Simulation summary

MnP-type MoAs (Pnma), (101) surface plane by PET-MAD, on a structure that it relaxed and DFT didn't => adsorption energy of atomic carbon with the structure optimized and evaluated by a machine-learning potential 2.17 eV, adsorption energy of atomic oxygen with the structure optimized and evaluated by a machine-learning potential -1.12 eV, E_ads(C) − E_ads(O) (MLIP relaxation and energies) 3.29 eV